First-principles data

* rhombohedral CdSnO3 (cadmium metastannate) [R32]: r2SCAN+D3(BJ) (remark: doubtful) hole effective mass mh* harmonically averaged over directions 1.646 m₀
* w-boron nitride, -1.2% uniaxial deformation along [1-100]: GFN1-xTB (tight binding) hole effective mass mh* harmonically averaged over directions 0.985 m₀, strain energy 2.350 meV atom⁻¹, uniaxial stress σ (positive in tension) -10.69 GPa
* Pb6ZnS7 [R-3m]: r2SCAN hole effective mass mh* harmonically averaged over directions 0.150 m₀
* orthorhombic cesium yttrium mercury selenide CsYHgSe3 [Cmcm], biaxially strained by +2% in the (001) plane, cell otherwise fixed: PBEsol hole effective mass mh* harmonically averaged over directions 0.405 m₀, strain energy 4.179 meV atom⁻¹, mean in-plane stress σ∥ (positive = tensile) 1.085 GPa
* rhombohedral Al2PAs [R3m]: PBEsol hole effective mass mh* harmonically averaged over directions 0.270 m₀
* lead titanium bromide PbTiBr6, 2D sheet, +3.2% uniaxial strain along the shortest lattice vector: LDA (remark: doubtful) hole effective mass mh* harmonically averaged over directions 0.850 m₀
* monoclinic yttrium scandium indium nitride YScInN3 [C2/m], under an applied pressure of 8 GPa: r2SCAN hole effective mass mh* harmonically averaged over directions 0.580 m₀
* triclinic KNa7B4O10 [P1]: r2SCAN (remark: doubtful) hole effective mass mh* harmonically averaged over directions 5.783 m₀